compound, theory, result
Pmmn RuB2(001) on P42/mnm MgSb2O6(001), r2SCAN+rVV10, minimum interfacial distance 1.96 Å; interface dipole potential step ΔV -2.32 eV
Fd-3m ZnGa2O4(100) on I-42d MgGeP2(001), r2SCAN+rVV10, minimum interfacial distance 1.83 Å
ZnTe/MgS on Zn0.5625Cd0.4375Se(110), HSE06 with spin–orbit coupling, CBM of MgS relative to ZnTe -0.346 eV; VBM of ZnTe relative to MgS 2.54 eV; calculated band gap Eg of ZnTe 1.84 eV; calculated band gap Eg of MgS 4.03 eV
"GeSn (Sn content 12.5%)/Si0.21875Ge0.65625Sn0.125 interface, (001) orientation, at the in-plane lattice constant of Ge0.885Sn0.115", HSE06 with spin–orbit coupling, CBM of Si0.21875Ge0.65625Sn0.125 relative to Ge0.875Sn0.125 0.273 eV; VBM of Ge0.875Sn0.125 relative to Si0.21875Ge0.65625Sn0.125 0.121 eV; calculated band gap Eg of Ge0.875Sn0.125 0.277 eV; calculated band gap Eg of Si0.21875Ge0.65625Sn0.125 0.670 eV